Calculated properties

We ran HSE06 on Nb₄ZnGeC₂ (P-6m2, hexagonal) and found that its theoretical Eg is 0.00 eV.
When B5P3Sb2 (R3m) (+2% biaxial strain in the (0001) plane) is calculated with r2SCAN, the strain component in the direction normal to (0001) is -0.429 %.
When Ba₂Mg₂As₂O (I4/mmm, tetragonal) is calculated with HSE06, the lowest ω_opt(Γ) (< 0 if imaginary) is 70.41 cm⁻¹.
We ran r²SCAN+D3(BJ)-ATM on SrRhO₆I (P312, trigonal) (remark: without LO-TO splitting) and found that its top zone-centre optical mode is 676 cm⁻¹.